Calculated properties

compound  space group  case  method  remark  result
CsCl-type ZrOs  -  r2SCAN structure  HSE06 + Boltzmann transport with a constant mean free path  the same calculation in r2SCAN missed its lab check  ordinary RH at 295 K (low-field limit, negative if electron-like) 4.26 ×10⁻¹⁰ m³/C
B20 rhodium monogermanide  P2_13  r2SCAN structure  r2SCAN + Boltzmann transport with a constant mean free path  this method missed its lab check; the mean Hall coefficient's sign depends on the scattering that is assumed  ordinary RH at 295 K (low-field limit, negative if electron-like) 20.4 ×10⁻¹⁰ m³/C
rhombohedral Ni3Se2  R32  r2SCAN structure  LAK + Boltzmann transport with a constant relaxation time  the same calculation in r2SCAN missed its lab check on Hall coefficients for a constant mean free path  low-field Hall coefficient R0 for H ∥ a at T = 295 K -1.66 ×10⁻¹⁰ m³/C; normal Hall coefficient at 295 K in a weak magnetic field parallel to c (negative for n-type conduction) -1.26 ×10⁻¹⁰ m³/C; ordinary Hall coefficient R0 in the weak-field limit at 295 K, averaged over directions (negative for electron-like carriers) -1.53 ×10⁻¹⁰ m³/C
α-AuSe  C2/m  r2SCAN structure, axes b < c < a  LAK + Boltzmann transport with a constant mean free path  the same calculation in r2SCAN missed its lab check; without dispersion, so weakly bound layers or chains may lie too far apart; its Fermi surface is small, so slight doping could change this greatly; a component's sign depends on the scattering that is assumed; so anisotropic that a polycrystal's value can lie far from the mean; numerically unsure, as it hardly conducts in one direction  ordinary Hall coefficient R0 in the weak-field limit at 295 K, averaged over directions (negative for electron-like carriers) 4.19 ×10⁻¹⁰ m³/C
LaNiBN  P4/nmm  r2SCAN structure  r2SCAN + Boltzmann transport with a constant mean free path  this method missed its lab check  low-field Hall coefficient R0 for H ∥ a at T = 295 K -2.99 ×10⁻¹⁰ m³/C; normal Hall coefficient at 295 K in a weak magnetic field parallel to c (negative for n-type conduction) -0.077 ×10⁻¹⁰ m³/C; ordinary Hall coefficient R0 in the weak-field limit at 295 K, averaged over directions (negative for electron-like carriers) -2.02 ×10⁻¹⁰ m³/C
CsCl-type LuHg  -  r2SCAN structure  r2SCAN + Boltzmann transport with a constant mean free path  this method missed its lab check  ordinary RH at 295 K (low-field limit, negative if electron-like) 1.01 ×10⁻¹⁰ m³/C
CaNiH3  Pm-3m  r2SCAN structure  HSE06 + Boltzmann transport with a constant mean free path  the same calculation in r2SCAN missed its lab check  ordinary RH at 295 K (low-field limit, negative if electron-like) 1.59 ×10⁻¹⁰ m³/C
Nb3Ga2  P4/mbm  r2SCAN structure  r2SCAN + spin-orbit coupling + Boltzmann transport with a constant relaxation time  the same calculation in r2SCAN missed its lab check on Hall coefficients for a constant mean free path; so anisotropic that a polycrystal's value can lie far from the mean  low-field Hall coefficient R0 for H ∥ a at T = 295 K 3.98 ×10⁻¹⁰ m³/C; normal Hall coefficient at 295 K in a weak magnetic field parallel to c (negative for n-type conduction) -1.25 ×10⁻¹⁰ m³/C; ordinary Hall coefficient R0 in the weak-field limit at 295 K, averaged over directions (negative for electron-like carriers) 2.24 ×10⁻¹⁰ m³/C
ScNi4As2  P4_2/mnm  r2SCAN structure  LAK + Boltzmann transport with a constant mean free path  the same calculation in r2SCAN missed its lab check; the mean Hall coefficient's sign depends on the scattering that is assumed; so anisotropic that a polycrystal's value can lie far from the mean  low-field Hall coefficient R0 for H ∥ a at T = 295 K -3.42 ×10⁻¹⁰ m³/C; normal Hall coefficient at 295 K in a weak magnetic field parallel to c (negative for n-type conduction) -2.38 ×10⁻¹⁰ m³/C; ordinary Hall coefficient R0 in the weak-field limit at 295 K, averaged over directions (negative for electron-like carriers) -3.07 ×10⁻¹⁰ m³/C
stage-1 rubidium graphite  -  r2SCAN structure, axes a < b < c  LAK + Boltzmann transport with a constant relaxation time  the same calculation in r2SCAN missed its lab check on Hall coefficients for a constant mean free path; so anisotropic that a polycrystal's value can lie far from the mean  low-field Hall coefficient R0 for H ∥ a at T = 295 K -6.69 ×10⁻¹⁰ m³/C; ordinary RH (B ∥ b, B → 0, 295 K) 3.85 ×10⁻¹⁰ m³/C; normal Hall coefficient at 295 K in a weak magnetic field parallel to c (negative for n-type conduction) 2.75 ×10⁻¹⁰ m³/C; ordinary Hall coefficient R0 in the weak-field limit at 295 K, averaged over directions (negative for electron-like carriers) -0.030 ×10⁻¹⁰ m³/C
YZn3  Pnma  r2SCAN structure, axes b < a < c  PBEsol + Boltzmann transport with a constant relaxation time  the same calculation in r2SCAN missed its lab check on Hall coefficients for a constant mean free path  low-field Hall coefficient R0 for H ∥ a at T = 295 K 5.18 ×10⁻¹⁰ m³/C; ordinary RH (B ∥ b, B → 0, 295 K) 1.48 ×10⁻¹⁰ m³/C; normal Hall coefficient at 295 K in a weak magnetic field parallel to c (negative for n-type conduction) 4.75 ×10⁻¹⁰ m³/C; ordinary Hall coefficient R0 in the weak-field limit at 295 K, averaged over directions (negative for electron-like carriers) 3.80 ×10⁻¹⁰ m³/C
Ca3Ir4Ge4  I-43m  r2SCAN structure  r2SCAN + Boltzmann transport with a constant relaxation time  this method missed its lab check on Hall coefficients for a constant mean free path  ordinary RH at 295 K (low-field limit, negative if electron-like) -20.8 ×10⁻¹⁰ m³/C
Ca3Cu2Al7  R-3m  r2SCAN structure  LAK + Boltzmann transport with a constant relaxation time  the same calculation in r2SCAN missed its lab check on Hall coefficients for a constant mean free path  low-field Hall coefficient R0 for H ∥ a at T = 295 K 0.431 ×10⁻¹⁰ m³/C; normal Hall coefficient at 295 K in a weak magnetic field parallel to c (negative for n-type conduction) 2.56 ×10⁻¹⁰ m³/C; ordinary Hall coefficient R0 in the weak-field limit at 295 K, averaged over directions (negative for electron-like carriers) 1.14 ×10⁻¹⁰ m³/C
CsCl-type LuRh  -  r2SCAN structure  PBEsol + Boltzmann transport with a constant mean free path  the same calculation in r2SCAN missed its lab check; the mean Hall coefficient's sign depends on the scattering that is assumed  ordinary RH at 295 K (low-field limit, negative if electron-like) -0.625 ×10⁻¹⁰ m³/C
L12 LuPd3  -  r2SCAN structure  LAK + Boltzmann transport with a constant relaxation time  the same calculation in r2SCAN missed its lab check on Hall coefficients for a constant mean free path  ordinary RH at 295 K (low-field limit, negative if electron-like) 1.12 ×10⁻¹⁰ m³/C
MgGa2  P6_3/mmc  r2SCAN structure  r2SCAN + spin-orbit coupling + Boltzmann transport with a constant mean free path  the same calculation in r2SCAN missed its lab check  low-field Hall coefficient R0 for H ∥ a at T = 295 K -5.26 ×10⁻¹⁰ m³/C; normal Hall coefficient at 295 K in a weak magnetic field parallel to c (negative for n-type conduction) -3.49 ×10⁻¹⁰ m³/C; ordinary Hall coefficient R0 in the weak-field limit at 295 K, averaged over directions (negative for electron-like carriers) -4.67 ×10⁻¹⁰ m³/C
HfCoP  Pnma  r2SCAN structure, axes b < a < c  r2SCAN + Boltzmann transport with a constant mean free path  this method missed its lab check; its Fermi surface is small, so slight doping could change this greatly; the bands' parts of the mean Hall coefficient nearly cancel, so unequal scattering could change even its sign  low-field Hall coefficient R0 for H ∥ a at T = 295 K -198 ×10⁻¹⁰ m³/C; ordinary RH (B ∥ b, B → 0, 295 K) 26.8 ×10⁻¹⁰ m³/C; normal Hall coefficient at 295 K in a weak magnetic field parallel to c (negative for n-type conduction) 130 ×10⁻¹⁰ m³/C; ordinary Hall coefficient R0 in the weak-field limit at 295 K, averaged over directions (negative for electron-like carriers) -13.6 ×10⁻¹⁰ m³/C
Y2Ru3Ge5  Ibam  r2SCAN structure, axes c < a < b  r2SCAN + spin-orbit coupling + Boltzmann transport with a constant mean free path  the same calculation in r2SCAN missed its lab check; the mean Hall coefficient's sign depends on the scattering that is assumed; so anisotropic that a polycrystal's value can lie far from the mean  low-field Hall coefficient R0 for H ∥ a at T = 295 K -24.5 ×10⁻¹⁰ m³/C; ordinary RH (B ∥ b, B → 0, 295 K) 7.70 ×10⁻¹⁰ m³/C; normal Hall coefficient at 295 K in a weak magnetic field parallel to c (negative for n-type conduction) 2.01 ×10⁻¹⁰ m³/C; ordinary Hall coefficient R0 in the weak-field limit at 295 K, averaged over directions (negative for electron-like carriers) -4.93 ×10⁻¹⁰ m³/C
SrNiSi3  I4mm  r2SCAN structure  r2SCAN + spin-orbit coupling + Boltzmann transport with a constant mean free path  the same calculation in r2SCAN missed its lab check  low-field Hall coefficient R0 for H ∥ a at T = 295 K 0.631 ×10⁻¹⁰ m³/C; normal Hall coefficient at 295 K in a weak magnetic field parallel to c (negative for n-type conduction) 2.13 ×10⁻¹⁰ m³/C; ordinary Hall coefficient R0 in the weak-field limit at 295 K, averaged over directions (negative for electron-like carriers) 1.13 ×10⁻¹⁰ m³/C
LiIr3  Imm2  r2SCAN structure, axes a < c < b  r2SCAN + Boltzmann transport with a constant mean free path  this method missed its lab check  low-field Hall coefficient R0 for H ∥ a at T = 295 K 1.71 ×10⁻¹⁰ m³/C; ordinary RH (B ∥ b, B → 0, 295 K) 0.583 ×10⁻¹⁰ m³/C; normal Hall coefficient at 295 K in a weak magnetic field parallel to c (negative for n-type conduction) 1.97 ×10⁻¹⁰ m³/C; ordinary Hall coefficient R0 in the weak-field limit at 295 K, averaged over directions (negative for electron-like carriers) 1.42 ×10⁻¹⁰ m³/C
LiCu2Si  Fm-3m  r2SCAN structure  r2SCAN + Boltzmann transport with a constant relaxation time  this method missed its lab check on Hall coefficients for a constant mean free path  ordinary RH at 295 K (low-field limit, negative if electron-like) 1.34 ×10⁻¹⁰ m³/C
Mo5Ge3C  P6_3/mcm  r2SCAN structure  PBEsol + Boltzmann transport with a constant mean free path  the same calculation in r2SCAN missed its lab check; so anisotropic that a polycrystal's value can lie far from the mean  low-field Hall coefficient R0 for H ∥ a at T = 295 K 1.48 ×10⁻¹⁰ m³/C; normal Hall coefficient at 295 K in a weak magnetic field parallel to c (negative for n-type conduction) -7.23 ×10⁻¹⁰ m³/C; ordinary Hall coefficient R0 in the weak-field limit at 295 K, averaged over directions (negative for electron-like carriers) -1.42 ×10⁻¹⁰ m³/C
Sc3Ni4Ge4  Immm  r2SCAN structure, axes a < b < c  HSE06 + Boltzmann transport with a constant mean free path  the same calculation in r2SCAN missed its lab check  low-field Hall coefficient R0 for H ∥ a at T = 295 K -1.87 ×10⁻¹⁰ m³/C; ordinary RH (B ∥ b, B → 0, 295 K) 0.524 ×10⁻¹⁰ m³/C; normal Hall coefficient at 295 K in a weak magnetic field parallel to c (negative for n-type conduction) -0.402 ×10⁻¹⁰ m³/C; ordinary Hall coefficient R0 in the weak-field limit at 295 K, averaged over directions (negative for electron-like carriers) -0.584 ×10⁻¹⁰ m³/C
HfIr3B4  P6_3/m  r2SCAN structure  HSE06 + Boltzmann transport with a constant relaxation time  the same calculation in r2SCAN missed its lab check on Hall coefficients for a constant mean free path; so anisotropic that a polycrystal's value can lie far from the mean  low-field Hall coefficient R0 for H ∥ a at T = 295 K -6.52 ×10⁻¹⁰ m³/C; normal Hall coefficient at 295 K in a weak magnetic field parallel to c (negative for n-type conduction) 1.86 ×10⁻¹⁰ m³/C; ordinary Hall coefficient R0 in the weak-field limit at 295 K, averaged over directions (negative for electron-like carriers) -3.73 ×10⁻¹⁰ m³/C